First-principles data

Within r2SCAN+D3(BJ), In2Se2S3 [C2/m] (remark: doubtful: the cell and its end members may not have kept one structure) is found to have a ΔH_mix relative to In2Se5 (C2/m) and In2S5 (C2/m) of -7.185 meV atom⁻¹.